First-principles data

At the PBE level, CaF2HfO2 (space group R3m, rhombohedral) shows an energy of formation of -3.6 eV/atom.
According to PBE+D3(BJ), WVS4 (space group P-6m2) has a density of 5.937 g/cm³, a mean distance to the nearest neighbour of 2.373 Å, a lattice constant a of 3.146 Å, a lattice constant c of 11.84 Å and a mean distance from the W site to its 6 nearest neighbours of 2.404 Å.
At the PBE+D3(BJ) level, CdS2Zn (space group Pm, monoclinic) (ε_biax = -0.75% in the (001) plane) shows a hole mass (harmonic mean over directions) of 0.381 m_e.
At the PBE level, GdO2Y (space group R3m, rhombohedral) (ε_biax = -2% in the (0001) plane) (remark: doubtful) shows a density of states within about 0.2 eV of the Fermi level of 0.759 states/eV per atom and a spin polarisation near the Fermi level of 10.63 %.
According to EAM (force field), Co2CuTi (space group P3m1, trigonal) has a shear modulus (Hill average) of 40.08 GPa, a Young's modulus (Hill average) of 108.1 GPa, an elastic constant C11 of 168.2 GPa, an elastic constant C12 of 107.3 GPa, an elastic constant C13 of 73.82 GPa and an elastic constant C33 of 222.1 GPa.
At the HSE06 level, MoO8Ti2Zr (space group C222, orthorhombic) shows a net moment of 0.2 μB/atom.
At the PBE level, CaO6SrTi2 (space group I-42m, tetragonal) (under 2 GPa) shows a computed band gap of 2.3 eV.
At the rigid-ion Morse (force field) level, cubic BaO3Ti (space group Pm-3m, cubic) (ε_biax = +1.6% in the (110) plane) shows an energy relative to the unstrained cell of 6.866 meV/atom and a mean in-plane stress, positive in tension of 5.231 GPa.
According to PBE, HgO3Pb (space group R32, rhombohedral) (remark: doubtful) has a density of states within about 0.2 eV of the Fermi level of 0.149 states/eV per atom.
According to PBE, C3Si7 (space group Imm2, orthorhombic) has a density of states within about 0.2 eV of the Fermi level of 0.175 states/eV per atom.
At the HSE03 level, Al3AsP2 (space group P3m1, trigonal) shows a computed band gap of 1.9 eV.
At the HSE06 level, Cu4Na2S3 (space group C2/m, monoclinic) (under biaxial strain of +2.4% in the (010) plane, other dimensions fixed) shows a computed band gap of 0.7 eV.